| Compound | Symmetry | Case | Theory | Remark | Result |
|---|---|---|---|---|---|
| Ta2HfC3 | C2/m | (131) surface plane | r²SCAN | - | surface energy σ 1.80 J/m^2 |
| Fe2CoNiPt2 | Fdd2 | - | r²SCAN | - | maximum local magnetic moment 3.22 μB; saturation magnetization 1.45 T; magnitude of the spin polarization at the Fermi level 57 %; energy of the lowest non-ferromagnetic order relative to the ferromagnetic state 59 meV per magnetic atom |
| ordered WSe1.5S0.5 | R3m | (10-17) surface plane | r²SCAN | may be polar | surface energy σ 0.61 J/m^2 |
| MoScGe | I4/mmm | - | r²SCAN | - | average volume per atom 17.6 A^3/atom |
| Al2Gd2CaLi4N6 | C2/m | - | r²SCAN | - | energy relative to competing phases 63 meV/atom |
| RbKHfO2(O2) | P-1 | no spin | r²SCAN | - | ΔHf -2.33 eV/atom |
| CaSr2O3 | P-3m1 | - | r²SCAN+rVV10 | - | average volume per atom 15.8 A^3/atom |
| ordered AlSb0.5As0.5 | I-42d | - | HSE06+D3 | - | calculated band gap 1.77 eV |